Computed values

compound & symmetry & system & theory & remark & result \\
\hline
bulk BP (F-43m) in which Sn substitutes for 6.25% of the B (N_Sn = 2.7×10²¹ cm⁻³) & - & without spin-orbit coupling, periodic arrangement of neutral dopant atoms, undoped bulk r2SCAN cell dimensions & TASK on r2SCAN geometries & not checked against measurements & computed band gap of the undoped host 1.479 eV \\
rutile SnO$_2$ & P4$_2$/mnm & N–N defect pair ($\mathrm{N_{O}}$–$\mathrm{N_{O}}$), charge 0, spin 1, about C2h symmetry, nucleus: Sn with 5 O at 2.04 to 2.08 Å and 1 N at 2.11 Å, 2.11 Å from the atom with the most spin, mean of 4 alike & DD-PBE0 on HSE06 geometries & - & net spin on the atom (in its Voronoi cell) -0.005 electrons \\
SiO2 on the polar faces of 4H-SiC (model 4) & - & added O atom (bonded to 3 Si at 1.78 to 1.85 Å; 1.5 Å into the 4H-SiC from the interface at the Si face (0001) of 4H-SiC) at a regular C-C bond with added O (charge +2; 0.9 Å into the 4H-SiC from the interface at the Si face (0001) of 4H-SiC) in a stack & HSE06 & one small model of the interface; atoms move off their sites; the passivant doesn't stay bonded at the defect; a bond of the stack has broken; the named bond stays whole, and another breaks & intrinsic-atomic-orbital (IAO) charge of O (ground state) -0.80 e \\
diamond (Fd-3m) with Sn on 3.12% of the C sites (5.5×10²¹ cm⁻³) & - & periodic array of neutral dopants, at the undoped r2SCAN lattice, no spin-orbit coupling & HSE06 on r2SCAN geometries & not checked against measurements & dopant scattering potential for electrons (rms matrix element times cell volume, between states 1.25 Å⁻¹ apart and 0.34 eV from the band edge) 35 eV Å³ \\
RhSi & Pnma & Ar at a vacancy trap on the Rh sublattice, Ar coordinated by 3 Rh and 5 Si, host Si displaced from the lattice sites & r2SCAN & not checked against measurements; the small cell strains the interstitial, raising its energy & binding energy of interstitial Ar to the vacancy (positive if they attract, without zero-point energy) 3.68 eV; binding energy of interstitial Ar to the vacancy (positive if they attract, with zero-point energy) 3.68 eV \\
α-cristobalite SiO$_2$(101) at a hydroxyl coverage of 4.9 nm⁻² (one OH per silanol Si) & - & reaction Zn-O-H* + TiCl4 → Zn-O-TiCl3* + HCl (next cycle's ligand exchange; following O-H* + ZnMe2 → O-ZnMe* + CH4 and then O-ZnMe* + H2O → O-Zn(OH)* + CH4; the grafted Zn is bonded to one O and one OH of the surface), simulation cell of area 1.63 nm² & r2SCAN+rVV10 & - & highest occupied level of the slab (before the step, relative to vacuum) -7.45 eV; lowest unoccupied level of the slab (before the step, relative to vacuum) -1.85 eV \\
(111) surface of germanium with every outermost atom terminated by a single hydrogen atom & - & etch step (*Ge)3Ge(OH) + H2O(g) + H2O(g) → (*Ge)2Ge(OH)2 + *GeH + H2O(g) (H2O breaking the Ge-Ge back bond, with a second H2O as the proton's relay), in-plane cell area of 1.25 nm² & r2SCAN+rVV10 & - & length of the new Ge-O bond in the product 1.80 Å; length of the new Ge-H bond in the product 1.54 Å \\
amorphous InGaZnO_x (In/Ga/Zn molar ratio 1/3/2) & - & Ga atom (with a share of the trapped electrons; neighbours O at 1.83, 2.02 and 2.05 Å; nearest metal Zn at 2.37 Å; 1.56 Å from the defect) at an O vacancy holding one H (charge -1; as H on metal; the missing O was bonded to 2 Ga and 1 Zn; nearest metals Ga at 1.6 Å, Zn at 1.7 Å, Ga at 1.9 Å, Ga at 2.9 Å and Zn at 3.4 Å) & r2SCAN & not checked against measurements; a learned potential made the glass; it may ionize in a larger cell; metals trap two of the electrons, and in HSE06 such forms are almost never as stable as charge +1; without the cell's charged background, about 0.2 eV higher per unit of positive charge; with the core hole its sign may differ & initial-state Ga 1s binding-energy shift (relative to its element's mean in the defect-free film) -0.41 eV; initial-state Ga 1s binding-energy shift (relative to the same atom without the defect) -0.45 eV \\